formula	symmetry	method	result
LaCuZnFeO6	Pc	r2SCAN+U	computed energy band gap 0.31 eV
Rb2Pm2HfSe6	C2/m	r2SCAN+rVV10 shifted to the HSE06 gap	refractive index in the long-wavelength limit 2.35; high-frequency dielectric constant 5.53; optical constant n at 589 nm 2.56; optical birefringence (λ → ∞) 0.204; Δn at 589 nm 0.313; energy at which direct absorption first reaches 1 per micrometre 3.07 eV
AgWSbO6	P-31c	r2SCAN	electron effective mass for density of states calculations 1.1 m_0; effective DOS Nc (T = 300 K) 2.7e+19 cm^-3; energy distance from the lowest conduction band to the next 0.00 eV; hole effective mass mh* 1.9 m_0; valence-band density-of-states effective mass 3.9 m_0; effective density of states in the valence band at 300 K 1.9e+20 cm^-3
CaIn2O4	Cmcm	r2SCAN	11 component of the elastic stiffness tensor in Voigt notation 292 GPa; 12 component of the elastic stiffness tensor in Voigt notation 85.3 GPa; 13 component of the elastic stiffness tensor in Voigt notation 82.2 GPa; 22 component of the elastic stiffness tensor in Voigt notation 264 GPa; 23 component of the elastic stiffness tensor in Voigt notation 122 GPa; 33 component of the elastic stiffness tensor in Voigt notation 248 GPa